DFT results

Task: estimate the r²SCAN result for H3NTi4 [Cmmm].
Answer: ΔEf -0.8 eV per atom

Task: estimate the r²SCAN result for intermetallic UMoIr6 [P4/mmm].
Answer: ΔEf -0.4 eV per atom

Task: estimate the r²SCAN result for BaMnCoP2 (barium manganese cobalt phosphide) [Cmme].
Answer: ΔEf -0.9 eV per atom

Task: estimate the r²SCAN+U result for manganic oxide (Mn2O3) [Ibca].
Answer: ΔEf -2.0 eV per atom
When Mn2O3 (phase not stated) is measured, the formation enthalpy is -971 kJ/mol (298 K).